Simulation summary

Q: What does r2SCAN+D3(BJ)+SOC give for C₂H₃AuClN [P2₁/m, #11] (1.5 GPa)?
A: The average volume per atom is 12.5 A^3/atom.

Q: What does SCAN0 give for orthorhombic BaSiO₃ (biaxially strained by -2.4% in the (001) plane)?
A: The calculated energy gap is 7.45 eV.

Q: What does RPA@r2SCAN give for W₂ReS₆ [P6̄m2, #187]?
A: The formation energy per atom is -0.76 eV atom⁻¹.

Task: estimate the r2SCAN meta-GGA result for ScPd₂Ga₄ [R3̄m, #166] ([112̄0] axis strained uniaxially by +2%).
Answer: average volume per atom 16.8 A^3/atom

Task: estimate the r2SCAN+rVV10 result for V₄SeTe₇ [P3m1, #156].
Answer: ρ_calc 6.373 g cm⁻³, mean nearest-neighbour (NN) spacing 2.677 Å, cell parameter a 3.583 Å, unit-cell edge length c 27.55 Å and average of the 6 shortest interatomic distances from the V site 2.686 Å

Task: estimate the HSE06 hybrid DFT result for Zn₄Si₃GeO₁₂ [P1̄, #2] (2.5 GPa).
Answer: calculated direct gap E_g,dir 5.418 eV

Task: estimate the DFT-LDA result for YSc2In2N5 [R3m] (+1.5% uniaxial strain along [0001]).
Answer: calculated direct gap E_g,dir 0.928 eV

Q: What does HSE06 hybrid DFT give for Cu2CdSiS2Se2 [C2] (+0.75% shear strain between [100] and [010])?
A: The average electron effective mass is 0.18 m₀.